Calculated properties

SCAN predicts that a neutral Se-on-Li antisite in chalcopyrite LiInSe2 (I-42d) (32-atom cell) has a net spin moment of the cell of 1 μB and a largest spin moment on one atom of 0.370 μB.
r2SCAN meta-GGA predicts that In on the Cd site (InCd) (site 2 of 2) in CdZn2Se3 (P3m1) (1/6 substitution) (remark: doubtful: the moment doesn't fit the electron count, so bands are partly filled on this k-mesh) has a net spin moment of the cell of 0.778 μB and a largest spin moment on one atom of 0.145 μB.
revTPSS gives F substituting for O (site 1 of 2) in Rb3TaO8 (I-42m) (1 in 16) a net spin moment of the cell of 1 μB and a largest spin moment on one atom of 0.261 μB.
r2SCAN meta-GGA gives a N substitutional (NC) (site 1 of 2) in hexagonal graphite (carbon) (N doping level: 3.57%) (remark: doubtful) a net spin moment of the cell of 0.125 μB and a largest spin moment on one atom of 0.017 μB.
r2SCAN+D3(BJ) gives a neutral Cd monovacancy (VCd) (site 1 of 6) in Cd3SSe2 (Cm) (36-site supercell) (remark: doubtful: the moment doesn't fit the electron count, so bands are partly filled on this k-mesh) a net spin moment of the cell of 1.183 μB and a largest spin moment on one atom of 0.182 μB.
DFT (PBE) predicts that Al on the Si site (AlSi) in ordered Sn1.5Ge0.5SiN4 (C2) (1/4 substitution) (remark: doubtful) has a net spin moment of the cell of 0.447 μB and a largest spin moment on one atom of 0.105 μB.
r2SCAN meta-GGA predicts that Bi on the Mg site (BiMg) in magnesium chromite (I41/amd) (1/4 substitution) (remark: doubtful) has a net spin moment of the cell of 0.012 μB and a largest spin moment on one atom of 2.974 μB.
DFT (PBE) gives a neutral Se monovacancy (VSe) (site 5 of 6) in HfZrSnSe6 (P3m1) (36-site supercell) (remark: doubtful: the moment doesn't fit the electron count, so bands are partly filled on this k-mesh) a net spin moment of the cell of 1.442 μB and a largest spin moment on one atom of 0.475 μB.
DFT (PBEsol) gives a neutral Co vacancy in NbCoSn (I-4m2) (under -1.5% of biaxial strain in the (001) plane, 24-atom cell) (remark: doubtful: the moment doesn't fit the electron count, so bands are partly filled on this k-mesh) a net spin moment of the cell of 0.701 μB and a largest spin moment on one atom of 0.121 μB.
LAK gives Pb on the Ga site (PbGa) in ordered Al0.5Ga0.5N (P3m1) (1/9 substitution) a net spin moment of the cell of 1 μB and a largest spin moment on one atom of 0.217 μB.
DFT (PBE) gives Sb on the S site (SbS) in β-potassium bismuth disulfide (1/14 substitution) (remark: doubtful: the moment doesn't fit the electron count, so bands are partly filled on this k-mesh) a net spin moment of the cell of 0.500 μB and a largest spin moment on one atom of 0.079 μB.
DFT (PBEsol) predicts that neutral interstitial H (H_i) in Ca2Ti2MnO8 (C2/m) (26-site supercell) has a net spin moment of the cell of 5 μB and a largest spin moment on one atom of 2.340 μB.
DFT (PBEsol) predicts that a neutral Al monovacancy (VAl) (site 1 of 2) in beta-aluminum trifluoride (24-site supercell) has a net spin moment of the cell of 3 μB and a largest spin moment on one atom of 0.394 μB.
revPBE predicts that neutral antisite Bi on the Tl sublattice (BiTl) in thallium bismuth disulfide (R-3m) (28-site supercell) (remark: doubtful) has a net spin moment of the cell of 0.249 μB and a largest spin moment on one atom of 0.040 μB.
DFT (PBEsol) predicts that a neutral Ga monovacancy (VGa) in calcite-type gallium orthoborate (R-3c) (40-site supercell) has a net spin moment of the cell of 3 μB and a largest spin moment on one atom of 0.191 μB.
DFT-LDA predicts that a neutral N vacancy (site 3 of 4) in Ga3AlN4 (Pm) (32-atom cell) (remark: doubtful) has a net spin moment of the cell of 0.410 μB and a largest spin moment on one atom of 0.044 μB.
r2SCAN meta-GGA gives B on the Si site (BSi) (site 3 of 4) in silicon dioxide (P1) (1/16 substitution) a net spin moment of the cell of 1 μB and a largest spin moment on one atom of 0.322 μB.
DFT (PBE) predicts that a neutral Mg monovacancy (VMg) in wurtzite magnesia ((0001)-oriented, in-plane biaxial strain of +2.25%, supercell size 36 atoms) has a net spin moment of the cell of 2 μB and a largest spin moment on one atom of 0.357 μB.
DFT (PBE) predicts that Ti on the In site (TiIn) (3-fold site) in In2CS (P3m1) (+1% biaxial strain in the (0001) plane (indexed on the ordered cell), 12.5% Ti doping) (remark: doubtful: the moment doesn't fit the electron count, so bands are partly filled on this k-mesh) has a net spin moment of the cell of 0.810 μB and a largest spin moment on one atom of 0.455 μB.
LAK predicts that N on the O site (NO) (site 2 of 3) in magnesium metasilicate (C2/m) (1/18 substitution) has a net spin moment of the cell of 1 μB and a largest spin moment on one atom of 0.577 μB.
PBE+D3 predicts that Hg substituting for Al (next to 1 As and 3 Sb) in In2Al2SbAs3 (R3m) (1 in 8) (remark: doubtful) has a net spin moment of the cell of 0.000 μB and a largest spin moment on one atom of 0.000 μB.
PBEsol+D3(BJ) gives a neutral O vacancy (site 1 of 3) in BaSr4O5 (Immm) (30-atom cell) (remark: doubtful: a missing or small moment may come from starting with too little spin, or none) a net spin moment of the cell of 0.000 μB and a largest spin moment on one atom of 0.000 μB.
DFT (PBEsol) predicts that B substituting for Si (site 2 of 2) in α-Si3N4 (P31c) (1 in 12) (remark: doubtful) has a net spin moment of the cell of 0.476 μB and a largest spin moment on one atom of 0.059 μB.
DFT (PBE) predicts that a neutral In monovacancy (VIn) (site 1 of 2) in ordered In0.5Ga0.5N (P3m1) (32-site supercell) (remark: doubtful: the moment doesn't fit the electron count, so bands are partly filled on this k-mesh) has a net spin moment of the cell of 2.349 μB and a largest spin moment on one atom of 0.231 μB.
WC gives a neutral Fe-on-Cu antisite in CuFeMn2O6 (R3) (40-atom cell) (remark: doubtful: the moment doesn't fit the electron count, so bands are partly filled on this k-mesh) a net spin moment of the cell of 9.606 μB and a largest spin moment on one atom of 3.679 μB.
revPBE+D3(BJ) predicts that a neutral Mg monovacancy (VMg) (site 2 of 5) in Mg5ZnO6 (Amm2) (48-site supercell) (remark: doubtful: the moment doesn't fit the electron count, so bands are partly filled on this k-mesh) has a net spin moment of the cell of 1.11 μB and a largest spin moment on one atom of 0.200 μB.
HSE06 hybrid DFT predicts that Sn on the Sb site (SnSb) in ordered In0.5Al0.5Sb (I-42d) (1/16 substitution) (remark: doubtful) has a net spin moment of the cell of 1 μB.
PBE+D3 gives Cd on the In site (CdIn) (site 1 of 3) in ordered In0.75Ga0.25Se0.75S0.25 (P3m1) (+3% biaxial strain in the (0001) plane (indexed on the ordered cell), 1 in 12) (remark: doubtful) a net spin moment of the cell of 0.000 μB and a largest spin moment on one atom of 0.000 μB.
DFT (PBE) predicts that a neutral Ga monovacancy (VGa) in CuAu-ordered In0.5Ga0.5Sb (32-site supercell) (remark: doubtful) has a net spin moment of the cell of 0.494 μB and a largest spin moment on one atom of 0.024 μB.
DFT (PBEsol) gives a neutral C monovacancy (VC) (site 1 of 6) in ordered Sn0.5Si0.5C (P3m1) (36-site supercell) (remark: doubtful: the moment doesn't fit the electron count, so bands are partly filled on this k-mesh) a net spin moment of the cell of 1.629 μB and a largest spin moment on one atom of 0.155 μB.
PBE0 gives neutral antisite Cd on the Te sublattice (CdTe) in cadmium(II) telluride (P3m1) (36-site supercell) (remark: doubtful) a net spin moment of the cell of 0.000 μB.
DFT (PBEsol) predicts that a neutral native N interstitial (N_i) in ordered Sc0.4In0.4Ga0.2N (R3m) (30-site supercell) (remark: doubtful) has a net spin moment of the cell of 1 μB.